Simulation summary

With HSE06, we obtain for HfZrSnO6 in I4mm, no. 107 a calculated bandgap of 3.0 eV.
With PBEsol, we obtain for Ni2AgAl4 in I4mm an E_f of -0.3 eV atom⁻¹.
Calculations on W2SSe2Te in P3m1, no. 156 (biaxially strained by -0.8% in the (0001) plane) with HSE06+D3 yield a strain perpendicular to the (0001) plane of 0.290 %.
Calculations on Pb2ScBiO6 in R-3 (+1.5% uniaxial strain along [0001]) with SevenNet-l3i5+D3(BJ) (machine-learned potential) yield a V/N of 14 Å3/atom.
Calculations on Ga3Se3S in R-3m, no. 166 with LDA yield a V/N of 21 Å3/atom.
Calculations on MnNi6Ga in P4/mmm (-0.8% uniaxial strain along [001]) with PBEsol yield a cell parameter a of 3.537 Å, a cell parameter along the c axis of 6.931 Å, a ρ of 9.129 g/cm^3, a mean distance to the closest neighbouring atom of 2.471 Å, a shortest Ni nearest-neighbour distance of 2.467 Å and a maximum distance from Ni to its first-shell neighbors of 2.501 Å.
With r²SCAN, we obtain for MoMn2Al5 in I4/mmm (-4.5% uniaxial strain along [100], other dimensions held) a net magnetic moment μ of 0.6 Bohr magnetons per atom.
Calculations on LaSH in P-6m2, no. 187 (under 3 GPa) with GW (G0W0@HSE06) yield a calculated Eg (direct) of 3.903 eV.
With PBEsol, we obtain for La2TaNbO8 in P2, no. 3 a calculated bandgap of 3.5 eV.
With r²SCAN, we obtain for W2C in P-31m (-2% biaxial strain in the (11-20) plane) a V/N of 12 Å3/atom.
With LDA, we obtain for ScRh4In3 in R-3m, no. 166 an average DOS within approximately ±0.2 eV of the Fermi level of 0.502 states/eV per atom.
With PET-OMat-S (machine-learned potential), we obtain for MgCr2Pd9 in I4/mmm, no. 139 (remark: not the ground state) a compression modulus of 106 GPa.
Calculations on Pd3Ni5 in P4/mmm, no. 123 with BEEF-vdW yield an average DOS within approximately ±0.2 eV of the Fermi level of 1.606 states/eV per atom, a spin polarization near the Fermi level of -78.15 %, a largest atomic spin magnetic moment of 0.795 Bohr magnetons, a magneto-crystalline anisotropy energy per atom (positive values indicate an easy axis) of 0.013 meV atom⁻¹, a uniaxial magnetocrystalline anisotropy constant Ku (positive for easy axis) of 0.166 MJ/m³ and an orbital part of the moment on the most strongly magnetic element of 0.072 Bohr magnetons.
Calculations on CoAg2Cu in P4/mmm, no. 123 with HSE06 yield an average DOS within approximately ±0.2 eV of the Fermi level of 0.255 states/eV per atom and a largest atomic spin magnetic moment of 2.321 Bohr magnetons.
With r²SCAN+D3(BJ), we obtain for C14H10Bi4 in P-1 (remark: doubtful: the k-mesh, or the interpolation on it, may be too coarse) a V/N of 13 Å3/atom.
With PBE0, we obtain for ZnBeSeTe in P3m1, no. 156 a calculated Eg (direct) of 2.775 eV.
Calculations on Co2TiSi2 in I4/mmm, no. 139 with PET-OMat-S (machine-learned potential) yield a V/N of 13 Å3/atom.
Calculations on VTi2Si3C6 in P3m1, no. 156 with r²SCAN yield a V/N of 11 Å3/atom.
Calculations on C6H12Se2 in P-1, no. 2 (under 1 GPa) with r²SCAN+D3(BJ) yield a V/N of 9 Å3/atom.
With PBEsol+DMFT, we obtain for CdMn3Se2Te2 in R3m, no. 160 (under 1.5 GPa) (remark: not the ground state) a maximum long-time d-shell magnetic moment in the paramagnetic phase of 4.429 Bohr magnetons and a largest instantaneous d-shell moment m_inst of 4.477 Bohr magnetons.
With r²SCAN, we obtain for Re2GaC in C2/m, no. 12 an E_f of 0.3 eV atom⁻¹.
With PET-OMat-S (machine-learned potential), we obtain for YCrCo6 in P4/mmm a lowest q = 0 optical phonon frequency ν_opt (minus sign if imaginary) of 86.68 cm^-1.
With HSE06, we obtain for Ba2AlAgO4 in P4/mmm, no. 123 an E_f of -2.4 eV atom⁻¹.
With PET-OMat-S (machine-learned potential), we obtain for Mn4FePtNi4 in P4mm (+0.8% biaxial strain in the (001) plane) (remark: doubtful: it relaxed to a cell whose proportions differ from the given one's by over 8%) a total energy per atom referenced to zero strain of 0.054 meV atom⁻¹ and an average in-plane normal stress (+ tensile, − compressive) of 0.112 GPa.